Calculated properties

Crystal	System	Theory	Lattice constant a [Å]	Mass density [g/cm^3]	Mean nearest-neighbor separation [Å]	Minimum first-shell distance around Rb [Å]	Largest Rb–ligand distance in the first coordination shell [Å]	Average transverse strain [%]
vacancy-ordered double perovskite Rb2SeBr6	+1.2% uniaxial strain along [111]	HSE06	10.77	3.880	2.838	3.790	3.838	-0.288